Computed values

[RPBE//rev-vdW-DF2] loss of CH3* from Al(CH3)* to leave Al* on the Ru(10-11) facet: barrier height from the adsorbed reactant to the transition state = 0.92 eV
[rev-vdW-DF2] the reaction CH4* → CH3* + H* on Si/Ti-terminated C54-TiSi2(131) (axes a < b < c) (remark: this method missed its lab check): barrier height from the adsorbed reactant to the transition state = 0.97 eV, TS energy vs. gas-phase reactant = 0.52 eV
[RPBE//rev-vdW-DF2] surface reaction MoCl5(ads) → MoCl4(ads) + Cl(ads) on the Mo/N-terminated (001) plane of β-Mo2N (remark: it probably has a faster way to split): barrier height from the adsorbed reactant to the transition state = 0.37 eV, TS energy vs. gas-phase reactant = -4.36 eV
[optB88-vdW//rev-vdW-DF2] the reaction CH3CH(CH3)NH* → CH3CH(CH3)N* + H* on Al/Ni-terminated NiAl(110) (remark: the same calculation in rev-vdW-DF2 missed its lab check): barrier height from the adsorbed reactant to the transition state = 0.91 eV